First-principles data

| crystal | system | theory | remark | ΔE_HOMO relative to the polar Pca2_1 film, aligned at the anions [eV] | anion-aligned conduction band edge, with the polar Pca21 film's conduction band edge as zero [eV] |
|---|---|---|---|---|---|
| HfO2, polar orthorhombic Pca21 structure, O sublattice 3.12% vacant with no charge compensation | constrained to polar-phase (001) (ε_biaxial = +2%), own most stable orientation, Hf32O62 per cell | HSE06 on r²SCAN+rVV10 geometries | not checked against measurements | -0.04 | -0.03 |
| ZrO2 (monoclinic, P21/c) | in-plane lattice fixed to the polar phase's (011) plane at +1% biaxial strain, most stable orientation of this phase | HSE06 on r²SCAN+rVV10 geometries | not checked against measurements | -0.12 | -0.26 |